DFT results

Compound  Symmetry  Case  Functional  Remark  Mean electron effective mass [electron masses]  experimental value
C4H6I2N2Zn  Cmcm  at 8 GPa  HSE06+D3(BJ)  -  1.03  -
C12H28NiP2Se4  P21/c  -  HSE06  doubtful  2.26  -
C14H14N4O4  No. 2  +3% (001) biaxial strain  r2SCAN+D3(BJ)  doubtful  3.05  -
Zn2PbCs2S4  No. 12  +1.6% (001) biaxial strain  LDA  -  0.49  -
CB4Cl6O  No. 160  -  TASK  doubtful  4.45  -
Cu3SrGe4O12  No. 204  -  PBEsol  doubtful  4.57  -
C6H18F2N2Pd  No. 12  -  r2SCAN+rVV10  doubtful  1.97  -
BiIrSe  No. 198  [111] axis strained by +1.6%, remaining dimensions unchanged  PBEsol  -  0.37  -
Al2CuAgS4  No. 121  under 10 GPa pressure  SOGGA  -  0.24  -
Ga4C2SSe  No. 82  using the Al4C2SSe cell parameters  HSE06  -  0.31  -
Ge2H2Cl4  No. 14  -  LDA  -  1.61  -
PbLiNaK2O4  No. 8  -  HLE16  -  0.79  -
BaSrHf2O6  Fm-3m  -  HSE06  -  0.46  -
Ruddlesden-Popper TiSr2O4  -  +3% shear deformation between [110] and [001]  r2SCAN  doubtful  0.65  -
ordered As2Te1.5S1.5  No. 8  +1.2% (001) biaxial strain  r2SCAN+D3(BJ)  doubtful  0.27  -
Cu2PbO2  No. 141  -  PBEsol  -  0.34  -
Cu2KRb3Sb2  No. 6  -  PBEsol  -  0.44  -
AuKH3  No. 139  -  PBEsol  doubtful  0.17  -
Mg3Be3SeTe5  No. 156  -  r2SCAN  -  0.43  -
15R-SiC  No. 160  [1-100] axis strained by +1.6%, remaining dimensions unchanged  r2SCAN  -  0.35  unstrained SiC (15R, R3m): electron mass 1 m_e
GaCd2LiS4  No. 82  -  MGGAC  -  0.26  -
V2CdO6  No. 38  -  OFR2  -  1.50  -
GeIBr  No. 12  -  TASK  -  0.43  -
Be3Mg2SSe4  No. 160  -  PBEsol  -  0.38  -
AgTl3H4  No. 44  -  HLE16  -  0.32  -
InCu2TlCl6  No. 148  -  N12  -  0.52  -
C2H12B2N2  No. 14  -  BEEF-vdW  -  1.46  -
SnNaF2Br  No. 11  using the NaSnF2Cl cell parameters  r2SCAN  -  0.64  -
GaY3O6  No. 36  -  HSE06  -  0.46  -
GaHgCsF6  No. 149  -  HSE06  -  0.75  -
sphalerite ZnTe  -  +3.6% shear deformation between [110] and [001]  MS-B86bl  -  0.09  unstrained ZnTe (cubic (Td), F-43m): electron mass 0.12 m_e (single crystal)
Bi2Mg2RbCs  No. 99  -  r2SCAN  -  0.10  -